- Zr3PtS4Te4 (space group No. 6), point defect Va_S^{0} (site 3 of 4), 24-atom supercell, referenced to the pure elements: r²SCAN+rVV10 (remark: doubtful: it includes the strain energy of another functional's geometry) E_form 4.13 eV
- GaB5As6 (space group No. 25), point defect Va_B^{0} (site 3 of 3), 24-atom supercell, referenced to the pure elements: DFT-r2SCAN E_form 2.33 eV
- HgZnTe2 (space group P3m1), neutral Te vacancy (site 3 of 6), 36-atom cell, from the pure elements: SevenNet-0 (machine-learned potential) E_form 1.35 eV
- MoSi3C4 (space group P3m1), neutral C vacancy (site 1 of 4), 32-atom cell, from the pure elements: rev-vdW-DF2 (remark: doubtful: it includes the strain energy of another functional's geometry) E_form 0.69 eV
- InAlNSb (space group No. 156), point defect Sb_Al^{0}, 36-atom supercell, referenced to the pure elements: DFT-r2SCAN (remark: doubtful) E_form 2.36 eV
- C15b MgCu4Sn, point defect Va_Mg^{0}, 24-atom supercell, referenced to the pure elements: PET-OMat-S (machine-learned potential) E_form 1.50 eV
- CuAu-ordered GaAs0.5Sb0.5 (space group No. 115), point defect F_i^{0}, 32-atom supercell, referenced to the pure elements: PET-MAD-S 1.6 (machine-learned potential) E_form -2.01 eV
- Li2AuCd (space group No. 225), point defect Va_Cd^{0}, 32-atom supercell, referenced to the pure elements: PET-OMat-S (machine-learned potential) E_form 0.48 eV
- Mg4S2SeTe (space group Cmmm), neutral S vacancy, 32-atom cell, from the pure elements: PET-OMat-S (machine-learned potential) E_form 3.99 eV
- Sr3Zn4Sb4 (space group No. 12), point defect Va_Sr^{0} (17-fold site), 33-atom supercell, referenced to the pure elements: DFT-PBEsol E_form 1.88 eV
- Hf2SSe2Te (space group P3m1), neutral Se vacancy (site 1 of 2), 24-atom cell, from the pure elements: revPBE+SOC (remark: doubtful: it includes the strain energy of another functional's geometry) E_form 3.32 eV
- 2H-gallium(II) sulfide, point defect Ga_i^{0}, 32-atom simulation cell, Ga-rich chemical potentials: PBE+D3(BJ) (remark: doubtful) E_form 1.62 eV
- AuBe5-type ZrCu5, point defect Va_Cu^{0} (16-fold site), 24-atom simulation cell, Zr-rich chemical potentials: DFT-PBE (remark: doubtful: it includes the strain energy of another functional's geometry) E_form 1.98 eV
- TiTaNbO6 (space group No. 12), point defect Va_Ta^{0} (site 2 of 2), 36-atom supercell, referenced to the pure elements: DFT-PBE (remark: doubtful: it includes the strain energy of another functional's geometry) E_form 2.65 eV
- SrCo2As2 (space group No. 139), point defect Va_As^{0}, 25-atom supercell, referenced to the pure elements: DFT-PBEsol E_form 3.09 eV
- HfSSe, point defect Va_Hf^{0} (next to 4 S and 2 Se) in a sheet, 36-atom supercell, referenced to the pure elements: DFT-PBE E_form 8.18 eV
- hexagonal lanthanum chloride, point defect O_i^{0}, 24-atom simulation cell, La-rich chemical potentials: DFT-r2SCAN E_form 0.84 eV
- RuCuAl4 (space group No. 166), point defect Va_Cu^{0}, 24-atom supercell, referenced to the pure elements: DFT-PBEsol E_form 1.15 eV
- B2 ruthenium aluminide (space group No. 221), point defect Va_Ru^{0}, 32-atom simulation cell, Al-rich chemical potentials: DFT-PBEsol E_form 0.43 eV
- hafnium oxide (space group No. 164), point defect Hf_i^{0}, 27-atom simulation cell, O-rich chemical potentials: r²SCAN+D3(BJ) E_form 11.62 eV
- SnSSe (space group No. 156), point defect Va_Sn^{0} (next to 6 Se), 24-atom supercell, referenced to the pure elements: PBE+D3 (remark: doubtful: it includes the strain energy of another functional's geometry) E_form 2.56 eV
- In2GaP3 (space group P3m1), neutral In-on-P antisite (next to 4 In), under +0.5% of biaxial strain in the (0001) plane ({111} on the underlying cubic axes), 24-atom cell, from the pure elements: DFT-PBE (remark: doubtful: it includes the strain energy of another functional's geometry) E_form 2.56 eV
- HfNb2CN2 (space group No. 164), point defect Nb_Hf^{0}, 24-atom supercell, referenced to the pure elements: PET-MAD-S 1.6 (machine-learned potential) E_form 2.02 eV
- Ga2AlPAs2 (space group P3m1), neutral Cu interstitial, 24-atom cell, from the pure elements: DFT-PBEsol E_form 1.71 eV